When CuSn2 [I4/mcm, no. 140] is calculated with PET-OMAD-S (machine-learned potential), the min. optical phonon freq. at Γ (imag. as negative) is 72.74 cm-1.